Simulation summary

compound	system	theory	remark	result
gaseous Ti(OH)⁺	triplet, cation of: hydroxotitanium	r²SCAN-D4//ωB97X-D3(BJ)	the singlet is spin-contaminated, so the true gap is probably about twice this; an electronic state is unsure	electronic energy of the singlet state with respect to the triplet state 0.44 eV
amorphous Ta2O5 surface bearing 4.7 OH groups per nm²	reaction O-H* + Hf(NMe2)4 → O-Hf(NMe2)3* + HNMe2 (Hf(NMe2)4 = tetrakis(dimethylamido)hafnium) at a full inhibitor layer of aniline (bound by aniline + OH* → C6H6N* + H2O; 3.9 per nm²), less one molecule per cell,, 1.27 nm² cell, gas at 10 Pa	transition-state theory on ωB97M-V//r²SCAN+rVV10	not checked against measurements; from a constrained structure, not a true saddle; one patch of a glass that a learned potential made; the slab has a lower form; the top may be a constrained point on the way into the layer; with estimated vibrations	log₁₀ of the net reaction rate per surface site (s⁻¹) at 150 °C, side reactions ignored 0.0; log₁₀ of the net reaction rate per surface site (s⁻¹) at 250 °C, side reactions ignored -1.3; log₁₀ of the net reaction rate per surface site (s⁻¹) at 350 °C, side reactions ignored -2.1
HI surface species on a Mo3Si(110) slab with silicon termination	-	rev-vdW-DF2	some starts fell apart, so it may be short-lived	minimum adsorbate–surface I–Mo distance 2.91 Å; intra-adsorbate I–H bond length 1.66 Å
splitting of Ga(OH)2(H2O)-OGa(OH)2(H2O) (model cluster for Ga2O3) at its Ga–O bond by the HF2⁻ anion together with the NH4⁺ cation in aqueous medium	3 further explicit waters, etchant at 1 mol/L, its parts already together, a path on which the metal first binds the new group	ωB97M-V/SMD//B3LYP-D4	this method missed its lab check; includes the metal's uptake of water; the metal may hold too few waters; forms with a further bridge, which can be much lower, were left out	ΔEel(separated reactants → product complex) -116.8 kJ mol⁻¹
Si(100)-(2×1) with two Cl atoms per dimer, one at each end	O atom (bonded to Ru, and to Si of the surface; one of 2 alike) of intact adsorbed RuO4, coverage 0.85 per nm²	r²SCAN ΔSCF on r²SCAN+rVV10 geometries	not checked against measurements; at best metastable, as a reacted form is lower; a bond of the surface opens; less sure, as electrons probably drifted into a level that the hole pulls down	EB(O 1s) − EB(O 1s, O bonded to Ru in RuO4 gas) -2.93 eV; final-state term of ΔBE(O 1s) vs. gas-phase RuO4 (reference O bonded to Ru) -1.77 eV
gas-phase reaction Ga(NMe2)2(OH) → Ga(NMe2)2 + OH	-	ωB97M(2)//PBE0-D3(BJ)	not checked against measurements	ΔH_diss(298 K) of the bond 441.3 kJ mol⁻¹
aqueous cleavage of the Si-O bond of Si(CH3)3-OSi(OH)3 (a cluster model of a silylated oxide or low-k film) by HCl	3 further explicit waters, etchant at 1 mol/L, its parts already together, direct path with no adduct	ωB97M-V/C-PCM//B3LYP-D4	this method missed its lab check	Gibbs free energy barrier at 25 °C (largest rise from the reactants or any preceding minimum) 91.5 kJ mol⁻¹; log10 of the Eyring rate constant per bond (s⁻¹) at 25 °C and 1 M preassociated etchant -3.2
V_O in a-In-Ga-Zn-O (In:Ga:Zn = 1:4:1)	mean over 8 sites with 2 Ga + 1 Zn around the O site, Fermi level at the conduction band minimum, against ½O2	HSE	a learned potential made the glass; not checked against measurements	ΔEf (charge +2) 4.05 eV